Formula, Symmetry, Case, Functional, Remark, Result
diamond(001)-2×1 with H on all other surface sites, -, "reaction BH2* → BH* + H* (decomposition of an adsorbed fragment; the group's H moves to a surface C atom that is bonded to its site) at the two atoms of one dimer (C-BH2 and bare C), lateral cell area of 1.01 nm²", ωB97M-V//r2SCAN+rVV10, not checked against measurements; other bonds change too; the surface rearranged as it relaxed, E_rxn 0.24 eV
MnCl2 surface with (10-14) orientation, -, "reaction Mn(NH2)* + Cl* → Mn vacancy + MnCl(NH2)(g) at a top Mn atom (originally bonded to 5 Cl), A = 1.58 nm² per surface cell", rev-vdW-DF2//r2SCAN+rVV10, not checked against measurements, E_des of the etch product 2.63 eV
wurtzite AlN, P63mc, "Hf on Al's site next to interstitial H, in its lowest form at each charge", r²SCAN, the pair may not be bound; not checked against measurements, "relaxation volume in charge state +2 with the Fermi level at the valence band maximum 10.4 Å³; relaxation volume in charge state +2 with the Fermi level at the conduction band minimum 23.9 Å³; linear strain dependence of the formation energy under in-plane biaxial tension on (001), defect charge +2, Fermi level pinned at the valence band edge -56 meV/%; strain derivative of the defect formation energy for uniaxial stress along [100] (tensile strain positive), charge state +2, E_F at the VBM, minimum over defect orientations -25 meV/%; maximum strain derivative of the defect formation energy over orientations, uniaxial tension along [100], charge state +2, Fermi level at the VBM -18 meV/%"
amorphous In-Ga oxide (In:Ga = 1:5), -, "Ga atom (bonded to 4 O; 3.49 Å from the defect) at an O vacancy (charge 0; the missing O was bonded to 3 Ga; nearest metals Ga at 1.4 Å, Ga at 1.8 Å, Ga at 2.2 Å, Ga at 3.4 Å and Ga at 3.4 Å)", r²SCAN, not checked against measurements; a learned potential made the glass; with the core hole its sign may differ, Ga 1s BE shift (initial state only) vs. mean Ga BE of the defect-free film 0.37 eV; initial-state ΔBE(Ga 1s) vs. the same atom without the defect 0.54 eV
a-Al2O3 on a-InGaZn4O7, -, added Zn atom (bonded to 4 O at 1.89 to 2.24 Å; 0.2 Å into the amorphous InGaZn4O7 from the interface) at Zn on Al's site (charge -1; 0.2 Å into the amorphous InGaZn4O7 from the interface) in a stack, r2SCAN ΔSCF on HSE06 geometries, atoms' shifts narrowly missed their lab check; one small model of the interface, "Zn 2p BE shift (reference: mean peak position inside the amorphous InGaZn4O7, defect absent) -0.53 eV"
a-In2O3, -, "In atom (bonded to 6 O; 3.12 Å from the defect) at interstitial H (charge -1; as H on metal; nearest metals In at 1.9 Å, In at 2.7 Å, In at 2.9 Å, In at 3.1 Å and In at 3.2 Å)", r²SCAN, "not checked against measurements; a learned potential made the glass; usually not the lowest form at this charge; without the cell's charged background, about 0.2 eV higher per unit of positive charge; with the core hole its sign may differ", In 1s BE shift (initial state only) vs. mean In BE of the defect-free film 0.15 eV; initial-state ΔBE(In 1s) vs. the same atom without the defect 0.03 eV
(001)-oriented zirconium trialuminide surface, I4/mmm, "D023 structure, 17.2 Å slab, relaxed in the 1×1 cell, cut between atomic planes 2.14 Å apart, with 1 Al per cell outermost on one side and 2 Al per cell on the other, on the side cut with 2 Al per cell outermost, for the Al atom 2.09 Å below the outermost atom", r²SCAN, r2SCAN probably overstates the clean faces' magnetism, outward displacement from the ideal bulk position -0.05 Å; lateral displacement relative to the bulk-terminated position 0.00 Å; partial charge from Bader analysis -0.30 e; d_min(Al-Zr) 2.829 Å; magnetic moment on the atom 0.00 Bohr magnetons
gallium mononitride, -, "gallium-site manganese next to nitrogen-site sulfur, total magnetic moment 4 μB for q = +1 and 5 μB for q = 0, metastable configuration at q = +1", HISS, -, configuration coordinate displacement ΔQ for the +1/0 transition 1.55 amu^½ Å; maximum atomic displacement between charge states +1 and 0 0.17 Å
bare Ag(111), -, "ordered monolayer of the carboxylic acid C13H23F3O2 (R-COOH → RCOO* + ½ H2, R = 12,12,12-trifluorododecyl), 4.63 molecules per nm², 1 per cell", optB88-vdW on rev-vdW-DF2 geometries, this kind of calculation missed its lab check; such changes were mostly too negative; noisy by about 0.05 eV, Φ_coated − Φ_uncoated 1.11 eV
amorphous In-Ga mixed oxide with a molar In-to-Ga ratio of 3:1, -, O vacancy holding one H (charge 0; with one electron trapped on metals), r²SCAN, not checked against measurements; a learned potential made the glass; such forms are almost never the stable ones; some sites may ionize in a larger cell, "standard deviation of the full EPR spectrum due to In, Ga and H hyperfine coupling, averaged over 6 sites 322.3 mT; square root of the second central moment of the full In, Ga and H EPR hyperfine pattern, minimum over 6 sites 70.5 mT; largest overall EPR linewidth (standard deviation) from In, Ga and H hyperfine interactions across 6 sites 654.9 mT; 1σ spread among 6 sites in the standard deviation of the whole electron spin resonance pattern due to indium, gallium and hydrogen hyperfine splittings 220.6 mT"
tetragonal rutile tin(IV) oxide, -, "tin-site indium next to tin-site indium, charge 0, spin 1, about Cs symmetry, nucleus: In with 6 O at 2.07 to 2.30 Å, part of the defect, 2.25 Å from the atom with the most spin", DD-PBE0 on HSE06 geometries, -, e²Qq/h of ¹¹⁵In 214 MHz; atomic spin population (Voronoi partitioning) -0.009 electrons
alpha-quartz GeO2, P3121, "Mg on Ge's site, charge +2, spin 2, about C1 symmetry, nucleus: Ge with 4 O at 1.72 to 1.82 Å, 4.24 Å from the atom with the most spin", DD-PBE0 on HSE06 geometries, "a lower, rearranged state exists; the ground state is unsure; the isotropic part lacks core polarization", a_iso(⁷³Ge) 4.19 MHz; b(⁷³Ge) (hyperfine tensor with A∥ = a + 2b) 0.11 MHz